| Formula | Space group | Functional | Remark | Mixing energy relative to CrNi3 and CrCo3 in the Pm-3m structure [meV atom⁻¹] |
|---|---|---|---|---|
| Cr2CoNi5 | I4/mmm | r2SCAN | doubtful: the cells may be in different spin or electronic states, so their differences needn't come from the stated change | -16.82 |